{"compound": "Mo2C", "space_group": "Pbcn", "system": "Ru impurity, chemical potentials bounded by the elemental phases or spontaneous vacancy formation, competing compounds not considered", "method": "RPBE on r²SCAN geometries", "remark": "not checked against measurements; a lower, disordered structure isn't counted; this route is in doubt", "equilibrium interstitial diffusion activation energy Q in the Mo-rich limit, measured from its lowest-energy site [eV]": 5.13, "equilibrium interstitial diffusion activation energy Q in the C-rich limit, measured from its lowest-energy site [eV]": 5.40}
{"compound": "NiSi", "space_group": "Pnma", "system": "Mn impurity, chemical potentials bounded by the elemental phases or spontaneous vacancy formation, competing compounds not considered", "method": "r²SCAN", "remark": "not checked against measurements", "equilibrium interstitial diffusion activation energy Q in the Ni-rich limit, measured from its lowest-energy site [eV]": 3.94, "equilibrium interstitial diffusion activation energy Q in the Si-rich limit, measured from its lowest-energy site [eV]": 4.09}
{"compound": "ZrN", "space_group": "Fm-3m", "system": "Co impurity, chemical potentials bounded by the elemental phases or spontaneous vacancy formation, competing compounds not considered", "method": "r²SCAN", "remark": "not checked against measurements", "equilibrium interstitial diffusion activation energy Q in the Zr-rich limit, measured from its lowest-energy site [eV]": 4.47, "equilibrium interstitial diffusion activation energy Q in the N-rich limit, measured from its lowest-energy site [eV]": 5.46}
{"compound": "CoSi2", "space_group": "Fm-3m", "system": "Li impurity, chemical potentials bounded by the elemental phases or spontaneous vacancy formation, competing compounds not considered", "method": "r²SCAN", "remark": "not checked against measurements", "equilibrium interstitial diffusion activation energy Q in the Co-rich limit, measured from its lowest-energy site [eV]": 2.59, "equilibrium interstitial diffusion activation energy Q in the Si-rich limit, measured from its lowest-energy site [eV]": 2.59}
{"compound": "Ta4N5", "space_group": "I4/m", "system": "Cu impurity, chemical potentials bounded by the elemental phases or spontaneous vacancy formation, competing compounds not considered", "method": "RPBE on r²SCAN geometries", "remark": "not checked against measurements; this route is in doubt", "equilibrium interstitial diffusion activation energy Q in the Ta-rich limit, measured from its lowest-energy site [eV]": 5.11, "equilibrium interstitial diffusion activation energy Q in the N-rich limit, measured from its lowest-energy site [eV]": 5.24}
{"compound": "TiB2", "space_group": "P6/mmm", "system": "Ag impurity, chemical potentials bounded by the elemental phases or spontaneous vacancy formation, competing compounds not considered", "method": "r²SCAN", "remark": "not checked against measurements; may not be converged with the cell's size; this route is in doubt", "equilibrium interstitial diffusion activation energy Q in the Ti-rich limit, measured from its lowest-energy site [eV]": 8.18, "equilibrium interstitial diffusion activation energy Q in the B-rich limit, measured from its lowest-energy site [eV]": 10.37}
{"compound": "Ta2N", "space_group": "P-31m", "system": "dissolved Ni, rich limits set by the pure elements or spontaneous vacancies, ignoring other compounds", "method": "optB86b-vdW on r²SCAN geometries", "remark": "not checked against measurements", "equilibrium interstitial diffusion activation energy Q in the Ta-rich limit, measured from its lowest-energy site [eV]": 2.89, "equilibrium interstitial diffusion activation energy Q in the N-rich limit, measured from its lowest-energy site [eV]": 4.44}
{"compound": "ZrB2", "space_group": "P6/mmm", "system": "dissolved W, rich limits set by the pure elements or spontaneous vacancies, ignoring other compounds", "method": "PBEsol on r²SCAN geometries", "remark": "not checked against measurements; may not be converged with the cell's size; this route is in doubt", "equilibrium interstitial diffusion activation energy Q in the Zr-rich limit, measured from its lowest-energy site [eV]": 12.28, "equilibrium interstitial diffusion activation energy Q in the B-rich limit, measured from its lowest-energy site [eV]": 15.52}